First-principles data

Task: estimate the rev-vdW-DF2 result for substitutional Ge at the Ti site 0.8 Å below the Si/Ti-terminated TiSi(210) surface (b shortest, a longest axis (b < c < a)).
Answer: vertical offset of Ge above the highest atoms of the clean substrate -0.58 Å, off-centre displacement of the germanium atom 0.38 Å, shortest d(Ge–Si) 2.55 Å, shortest d(Ge–Ti) 2.92 Å, q$_{Bader}$(Ge) -0.09 e and maximum atomic displacement d$_{max}$ in the host 0.24 Å